Simulation summary

crystal & system & functional & remark & result \\
\hline
3-atom Pt nucleus on a W(110) substrate & unreacted with the surface & r2SCAN+rVV10 & this method missed its lab check & energy of the heaped or upright form less the flat-lying form 2.76 eV \\
electron-attachment-induced NH₂ loss from gas-phase Ni(NH₂)₂ giving Ni(NH₂)⁻ & - & B2GP-PLYP-D3(BJ)//ωB97X-D3(BJ) & not checked against measurements; a ground state's spin is unsure & thermochemical onset at 0 K 2.75 eV \\